With optB88-vdW//rev-vdW-DF2, we obtain for SiH₂I₂ on Si-terminated tetragonal WSi₂(112) with 18.5 preadsorbed W atoms per nm² (1.24 nm² cell) (remark: the same calculation in rev-vdW-DF2 missed its lab check on clean surfaces; an adsorbed state may be short-lived; it may split as it lands; the layer is metastable) an adsorption energy ΔE_ads (exothermic negative) of -2.15 eV.
Calculations on AlH(N(CH3)2)2 adsorbed on Al-terminated D023-ZrAl3(110) with RPBE//rev-vdW-DF2 (remark: the same calculation in rev-vdW-DF2 missed its lab check) yield an adsorption energy ΔE_ads (exothermic negative) of -1.76 eV and an E_form using solid Al and CH₄, NH₃ and H₂ gases as references of 2.80 eV.
With optB88-vdW//rev-vdW-DF2, we obtain for Al(CH₂CHCH₂)Cl₂ on the Al-terminated (10-11) surface of Ni₂Al₃ (remark: the same calculation in rev-vdW-DF2 missed its lab check) an adsorption energy ΔE_ads (exothermic negative) of -2.86 eV and an E_form using solid Al and CH₄, HCl and H₂ gases as references of -1.90 eV.
Calculations on W(CO)₆ adsorbed at aminated monoclinic HfO₂(001) (bridging NH₂: 3.8 nm⁻², bridging OH: 3.8 nm⁻²) (coverage 0.95 per nm², intact) with RPBE-D3//r2SCAN+rVV10 (remark: not checked against measurements; the surface is metastable, as it has a lower form; at best metastable, as a reacted form is lower in r2SCAN+rVV10) yield an adsorbate binding energy Eb (more negative = stronger binding) of -0.56 eV.